Simulation summary

rutile GeO2 (P42/mnm) (+1.8% shear strain between [001] and [100]) was studied in r²SCAN (remark: doubtful: the cell may not be fully relaxed; without LO-TO splitting), where its top zone-centre optical mode equals 855 cm-1. In the lab, unstrained GeO2 (rutile, P42/mnm) shows a highest zone-centre phonon of 870 cm⁻¹ (B2g Raman).
LaYO3 (P-3m1) (-1% uniaxial strain along [0001]) was studied in r²SCAN (remark: without LO-TO splitting), where its top zone-centre optical mode equals 555 cm-1.
Within HSE, C15 TiCo2 (Fd-3m) (remark: without LO-TO splitting) is found to have a top zone-centre optical mode of 388 cm-1.
Cs2CaH2F2 (I4/mmm) (at 4 GPa) was studied in HSE (remark: without LO-TO splitting), where its top zone-centre optical mode equals 1075 cm-1.
Within r²SCAN, ReFePd (P3m1) (remark: not the ground state; doubtful; without LO-TO splitting) is found to have a top zone-centre optical mode of 304 cm-1.
Zn2Pb2Bi3As (C2) was studied in GGA-PBEsol (remark: without LO-TO splitting), where its top zone-centre optical mode equals 235 cm-1.
tetragonal YNbO4 (I41/a) (+0.75% uniaxial strain along [001]) was studied in r2SCAN+D3(BJ) (remark: without LO-TO splitting), where its top zone-centre optical mode equals 805 cm-1. Experimentally, unstrained YNbO4 (M fergusonite (monoclinic), C2/c) has a highest zone-centre phonon of 815 cm⁻¹ (powder, Raman-active modes only, Raman spectroscopy).
Within r²SCAN, VRhZn (P4/nmm) (-2% isotropic strain within the (001) plane) (remark: without LO-TO splitting) is found to have a top zone-centre optical mode of 352 cm-1.